Within r2SCAN+D3(BJ), C$_{10}$H$_{18}$Br$_2$N$_4$S$_2$Sn (P$\bar{1}$) (at a pressure of 2 GPa) is found to have a lowest optical-branch frequency at the BZ center (negative for an imaginary mode) of 48.93 cm^-1.
Within PET-OMat-S (machine-learned potential), CeIrAl4Ge2 (P4/mmm) is found to have a lowest optical-branch frequency at the BZ center (negative for an imaginary mode) of 24.28 cm^-1.
ordered NiGe$_{0.25}$Si$_{0.75}$ (P4mm) was studied in DFT (PBEsol), where its lowest optical-branch frequency at the BZ center (negative for an imaginary mode) equals 55.61 cm^-1.
In$_4$La$_3$Ge$_2$ (C2/m) was studied in DFT (PBEsol), where its lowest optical-branch frequency at the BZ center (negative for an imaginary mode) equals 41.07 cm^-1.